Computed values

methylated amorphous SiO2 (a model of SiOCH), with 2.8 Si-CH3 and 1.4 OH per nm², reaction O-H* + AlMe2(OiPr) → O-AlMe(OiPr)* + CH4 (AlMe2(OiPr) = isopropoxodimethylaluminium), 1.45 nm² cell / rev-vdW-DF2//r²SCAN+rVV10 (remark: r2SCAN+rVV10 missed its lab check on barriers; one patch of a glass that a learned potential made; the slab may have a lower form) / barrier height measured from the adsorbed state 0.40 eV / transition-state level, with the zero of energy at the separated reactants -0.63 eV
Si(110):H (1 H per top Si), etch step (*Si)(*SiH)SiCl2 → the surface without it + SiCl2(g) (SiCl2 leaving; once the site has reacted with 1 HCl), lateral cell size: 1.25 nm² / r²SCAN+rVV10 (remark: this method missed its lab check on barriers) / Ea 1.63 eV / reverse activation energy relative to the adsorbed products 0.61 eV